formula & space group & case & functional & median free path of the heat carriers [nm] & median phonon group velocity (heat-carrying modes) [km/s] & median heat-carrier lifetime [ps] \\
\hline
BiInS3 & Pnma & at 300 K & r2SCAN+rVV10 & 21 & 1.5 & 14 \\
TaO2 & Pbca & at 300 K & r²SCAN & 53 & 2.7 & 17 \\
BaGaSb & P3m1 & evaluated at temperature T = 300 K & r2SCAN+rVV10 & 22 & 2.0 & 10 \\
Nb2Pd3Se8 & Pbam & evaluated at temperature T = 300 K & r²SCAN & 84 & 1.9 & 37 \\
GaGeSb & P-3m1 & evaluated at temperature T = 600 K & r2SCAN+rVV10 & 95 & 2.4 & 38 \\
BaPdTeO6 & P312 & at 300 K & r²SCAN & 24 & 2.5 & 12 \\
Li3LaAs2 & P-3m1 & evaluated at temperature T = 300 K & r²SCAN & 22 & 2.6 & 8.4 \\
CaMn2Sb2 & P-3m1 & evaluated at temperature T = 300 K & r2SCAN+rVV10 & 36 & 1.9 & 19 \\
BaLaGaO4 & P212121 & evaluated at temperature T = 600 K & r²SCAN & 12 & 2.4 & 4.0 \\
MgBeS2 & Cm & evaluated at temperature T = 300 K & r²SCAN & 73 & 3.7 & 18 \\
Cu2GaBS4 & I-4 & evaluated at temperature T = 300 K & r²SCAN & 120 & 3.0 & 31 \\
BaB2C2 & I4/mcm & evaluated at temperature T = 600 K & r²SCAN & 12 & 6.5 & 1.5 \\